NaScS2 (R-3m) by r²SCAN+SOC => valence spin splitting 0.00 meV, valence spin splitting coefficient α 0.00 eV Å, conduction spin splitting 0.00 meV, conduction spin splitting coefficient α 0.00 eV Å
Sc3Pd2Ga (P4/mmm) by r2SCAN meta-GGA => plasma frequency 4.94 eV, rms Fermi velocity 5.26 ×10⁵ m/s, resistivity times mean free path 11.4 ×10⁻¹⁶ Ω m², lowest plasma frequency 4.03 eV, highest plasma frequency 5.34 eV, resistivity times mean free path along best axis 10.0 ×10⁻¹⁶ Ω m²